DFT results

According to r2SCAN+rVV10, Hf0.5Zr0.5O2 (polar orthorhombic Pca2₁) doped with Er on 6.25% of the cation sublattice and charge-balanced by vacancies on 1.56% of O sites (clamped to the polar phase's (001) plane at +2% biaxial strain, in its own lowest orientation, one quasi-random Hf15Zr15Er2O63 cell) has a V per cation of 34.55 Å3 and an in-plane film stress, averaged over the two in-plane directions (tensile > 0) of 5.8 GPa.
At the r2SCAN+rVV10 level, lithium and yttrium co-doped zinc blende ZnO, 8.33 at.% Li and 8.33 at.% Y on the cation sublattice (stress-free, one quasi-random Zn40Li4Y4O48 cell) shows a V per cation of 23.95 Å3.
According to r2SCAN+rVV10, non-polar orthorhombic (Pbcn) Hf0.5Zr0.5O2 with Y on 6.25% of the cation sites and Ta on 6.25% of the cation sites (clamped to the polar phase's (001) plane at 0% biaxial strain, in its own lowest orientation, one quasi-random Hf14Zr14Y2Ta2O64 cell) has a V per cation of 37.26 Å3 and an in-plane film stress, averaged over the two in-plane directions (tensile > 0) of 4.6 GPa.
At the r2SCAN+rVV10 level, Hf0.5Zr0.5O2 + 12.5 at.% Al + 6.25 at.% Mo (cation basis), orthorhombic Pbca, antipolar (stress-free, one quasi-random Hf13Zr13Al4Mo2O64 cell) shows a V per cation of 32.34 Å3.
At the r2SCAN+rVV10 level, antipolar orthorhombic (Pbca) ZrO2 with Ce on 12.5% of the cation sites (clamped to the polar phase's (001) plane at +2% biaxial strain, in its own lowest orientation, one quasi-random Zr28Ce4O64 cell) shows a V per cation of 35.31 Å3 and an in-plane film stress, averaged over the two in-plane directions (tensile > 0) of 6.9 GPa.
According to r2SCAN+rVV10, cation-codoped polar orthorhombic ZrO2 containing Si (3.12% of cation sites) and Sn (3.12% of cation sites) (stress-free, one quasi-random Zr30SiSnO64 cell) has a V per cation of 33.87 Å3 and a ⟨δ_polar⟩ of the anions from fluorite sites of 0.245 Å.
According to r2SCAN+rVV10, wurtzite GaN with Mg on 4.17% of the cation sites and Ge on 4.17% of the cation sites (stress-free, one quasi-random Ga44Mg2Ge2N48 cell, uniform polarization reversal through the layered hexagonal structure) has a cell volume per cation at the saddle point of 22.17 Å3, a saddle-point c/a ratio of 1.412 and a calculated energy gap (at the transition state) of 1.81 eV.
At the r2SCAN+rVV10 level, wurtzite-type ZnO containing Al at 4.17% of cation sites and charge-balancing cation vacancies at 2.08% of cation sites (stress-free, one quasi-random Zn45Al2O48 cell, lowest unconstrained path found for polarization reversal in 48 formula units) shows a cell volume per cation at the saddle point of 23.68 Å3, a saddle-point c/a ratio of 1.603 and a calculated energy gap (at the transition state) of 1.27 eV.
At the r2SCAN+rVV10 level, Mg and Ti co-doped wurtzite AlN (8.33% and 8.33% of cation sites, respectively) ((0001) film at +3% biaxial strain, one quasi-random Al40Mg4Ti4N48 cell, uniform polarization reversal through the layered hexagonal structure) shows a cell volume per cation at the saddle point of 19.41 Å3, a saddle-point c/a ratio of 1.316 and a calculated energy gap (at the transition state) of 1.39 eV.
At the r2SCAN+rVV10 level, non-polar orthorhombic (Pbcn) HfO2 with Sr on 6.25% of the cation sites and Ta on 12.5% of the cation sites (stress-free, one quasi-random Hf26Ta4Sr2O64 cell) shows a V per cation of 36.24 Å3.
According to r2SCAN+rVV10, HfO2 + 6.25 at.% Ba + 6.25 at.% Mo (cation basis), orthorhombic Pbca, antipolar (stress-free, one quasi-random Hf28Ba2Mo2O64 cell) has a V per cation of 33.74 Å3.
At the r2SCAN+rVV10 level, cation-codoped polar orthorhombic ZrO2 containing Ba (6.25% of cation sites) and Ta (12.5% of cation sites) (stress-free, one quasi-random Zr26Ta4Ba2O64 cell, uniform polarization reversal through the tetragonal structure) shows a cell volume per cation at the saddle point of 34.82 Å3 and a calculated energy gap (at the transition state) of 3.80 eV.
At the r2SCAN+rVV10 level, Hf0.5Zr0.5O2 + 6.25 at.% La + 3.12 at.% W (cation basis), orthorhombic Pbca, antipolar (stress-free, one quasi-random Zr15Hf14La2WO64 cell) shows a V per cation of 33.93 Å3.
At the r2SCAN+rVV10 level, HfO2 (polar orthorhombic Pca2₁) doped with Tb on 6.25% of the cation sublattice and charge-balanced by vacancies on 1.56% of O sites (stress-free, one quasi-random Hf30Tb2O63 cell, uniform polarization reversal with the polar and spacer layers swapping roles) (remark: another path to the same state is lower; 4f levels left out) shows a cell volume per cation at the saddle point of 35.58 Å3 and a calculated energy gap (at the transition state) of 3.96 eV.
According to r2SCAN+rVV10, cation-codoped polar orthorhombic ZrO2 containing Sc (12.5% of cation sites) and Mo (6.25% of cation sites) (stress-free, one quasi-random Zr26Sc4Mo2O64 cell, uniform polarization reversal with oxygen crossing the cation planes, through Pbcm) has a cell volume per cation at the saddle point of 32.75 Å3 and a calculated energy gap (at the transition state) of 1.57 eV.
At the r2SCAN+rVV10 level, HfO2 (polar orthorhombic Pca2₁) doped with Ho on 6.25% of the cation sublattice and charge-balanced by vacancies on 1.56% of O sites (stress-free, one quasi-random Hf30Ho2O63 cell, uniform polarization reversal with the polar and spacer layers swapping roles) (remark: another path to the same state is lower; 4f levels left out) shows a cell volume per cation at the saddle point of 35.58 Å3 and a calculated energy gap (at the transition state) of 3.98 eV.
At the r2SCAN+rVV10 level, indium and yttrium co-doped zinc blende AlN, 8.33 at.% In and 8.33 at.% Y on the cation sublattice (stress-free, one quasi-random Al40In4Y4N48 cell) shows a V per cation of 22.58 Å3.
According to r2SCAN+rVV10, ZrO2 + 6.25 at.% La + 3.12 at.% Mo (cation basis), orthorhombic Pbca, antipolar (stress-free, one quasi-random Zr29La2MoO64 cell) has a V per cation of 34.27 Å3.
At the r2SCAN+rVV10 level, Ca and Hf co-doped wurtzite GaN (8.33% and 8.33% of cation sites, respectively) ((0001) film at 0% biaxial strain, one quasi-random Ga40Ca4Hf4N48 cell, lowest unconstrained path found for polarization reversal in 48 formula units) shows a cell volume per cation at the saddle point of 24.42 Å3, a saddle-point c/a ratio of 1.624 and a calculated energy gap (at the transition state) of 2.03 eV.
At the r2SCAN+rVV10 level, Se-doped wurtzite Zn0.67Mg0.33O (4.17% anion substitution) (stress-free, one quasi-random Zn32Mg16O46Se2 cell, uniform polarization reversal through the layered hexagonal structure) shows a cell volume per cation at the saddle point of 23.07 Å3, a saddle-point c/a ratio of 1.287 and a calculated energy gap (at the transition state) of 1.59 eV.
According to r2SCAN+rVV10, polar orthorhombic (Pca21) HfO2 with In on 6.25% of the cation sites and compensating vacancies on 1.56% of the O sites ((111) film at 0% biaxial strain, one quasi-random Hf30In2O63 cell, lowest unconstrained path found for polarization reversal in 32 formula units) has a cell volume per cation at the saddle point of 33.67 Å3 and a calculated energy gap (at the transition state) of 4.06 eV.
According to r2SCAN+rVV10, antipolar orthorhombic (Pbca) HfO2 with Si on 3.12% of the cation sites and Ce on 3.12% of the cation sites (stress-free, one quasi-random Hf30SiCeO64 cell) has a V per cation of 32.94 Å3.
At the r2SCAN+rVV10 level, Ca-doped, O-deficient Pca2_1 HfO2 with Ca on 3.12% of cation sites and O vacancies on 1.56% (charge-compensating) plus 3.12% (uncompensated) of the O sites (stress-free, one quasi-random Hf31CaO61 cell, uniform polarization reversal with the polar and spacer layers swapping roles) shows a cell volume per cation at the saddle point of 33.13 Å3 and a calculated energy gap (at the transition state) of 1.64 eV.
According to r2SCAN+rVV10, cation-codoped polar orthorhombic ZrO2 containing Ge (3.12% of cation sites) and Sn (3.12% of cation sites) (stress-free, one quasi-random Zr30GeSnO64 cell, lowest unconstrained path found for polarization reversal in 32 formula units) has a cell volume per cation at the saddle point of 34.04 Å3 and a calculated energy gap (at the transition state) of 4.47 eV.